Calculated properties

* Mg6CoNi2 (space group P2), +2% biaxial strain parallel to (001), zero out-of-plane strain: MACE-MPA-0 (machine-learned potential) energy relative to the unstrained cell 5.952 meV/atom, mean in-plane stress, positive in tension 2.636 GPa
* PtCuAl2 (space group P2/m), +3% isotropic strain within the (001) plane: MACE-MPA-0 (machine-learned potential) energy relative to the unstrained cell 18.11 meV/atom, mean in-plane stress, positive in tension 6.317 GPa